Simulation summary

With r2SCAN, we obtain for tetragonal Pd4As in P-421c a crystallographic density Dx of 10.74 g/cm³, an energy above the convex hull of competing phases of 11 meV per atom, a cohesive energy (E_coh) of 4.15 eV atom⁻¹ and a DOS at EF of 0.51 per eV per atom.